Simulation summary

With r2SCAN+rVV10, we obtain for a hexagonal MgTe (112̄0)/monoclinic ZrS₃ (001) stack an ideal work of separation of 0.19 J/m², a closest atomic contact across the interface of 3.61 Å and a dipole-induced potential shift at the interface of 0.16 eV.
With r2SCAN+rVV10, we obtain for Ir (111) in contact with LaAlO₃ (112̄0) (rhombohedral perovskite structure) (remark: this method failed a lab check: a work of adhesion's change between two substrates) an ideal work of separation of 1.36 J/m², a W_adh (upper limit 2 × metal surface energy) of 1.36 J/m² and a contact angle of 122 deg.